Calculated properties

rhombohedral perovskite AlLaO$_3$, H–N complex (H$_{\mathrm{i}}$–N$_{\mathrm{O}}$), energetically preferred configuration in each charge state by DFT-HSE06 (remark: rough, as the host's stress is far from linear; the pair may not be bound; not checked against measurements) -> V$_{rel}$ (q = -2, E$_F$ = VBM) 9.8 Å^3, ΔV$_{rel}$ (q = -2, E$_F$ = E$_C$) 12.7 Å^3, sensitivity of the defect formation energy to biaxial tensile strain in the (001) plane, charge state -2, electron chemical potential at the VBM -84 meV/%, dE_f/dε for uniaxial stress ∥ [100] (ε > 0 in tension, q = -2, E$_F$ = E$_{VBM}$, min. over orientations) -126 meV/%, max. dE_f/dε over orientations (uniaxial stress ∥ [100], tensile ε > 0, q = -2, E$_F$ = E$_{VBM}$) 48 meV/%
amorphous phase of La$_2$Si$_2$O$_7$, reaction La-O + H2S → La-SH + H-O of one molecule with one La-O bond, representative site with a 2.51 Å La–O bond, target La bound to 8 O, leaving O bound to 1 Si and 3 La inclined at 103°, 106° and 118° to the bond, post-reaction by r2SCAN+rVV10 (remark: a learned potential made the glass; other bonds change too; the molecule splits at another bond first; the attacked bond doesn't fully break) -> net Bader charge of the lanthanum atom under attack 2.22 e, q$_{Bader}$(leaving O) -1.49 e, Bader charge on the S atom of the molecule -0.68 e, atoms-in-molecules (AIM) net charge of the transferred hydrogen 0.64 e